Computed values

## CaCoNiSn2 in I-4m2
GGA-PBEsol results
Young's modulus E in the Hill approximation: 58.09 GPa
single-crystal elastic constant C11: 110.4 GPa
single-crystal elastic constant C12: 47.61 GPa
single-crystal elastic constant C13: 72.18 GPa
single-crystal elastic constant C33: 128.0 GPa
single-crystal elastic constant C44: 15.66 GPa

## TaCu in Pm-3m
GGA-PBEsol results
reflectance at 589 nm: 56.45 %
optical constant n at 589 nm: 2.868
extinction coefficient k at 589 nm: 3.373
optical constant n at 193 nm: 1.579

## FeSnPb in Ima2, spins antiparallel between neighbouring (001) planes
HSE results
net magnetization: 0.00 μB per atom

## V4Re3 in R-3m
r²SCAN results
volume per atom: 13.7 A^3/atom